Computed values

## InLuGa2O6 (space group R3)
DFT-r2SCAN results
remark: doubtful: it includes the strain energy of another functional's geometry
energy of mixing from GaLuO3 and GaInO3 in the R3 structure: 4.497 meV/atom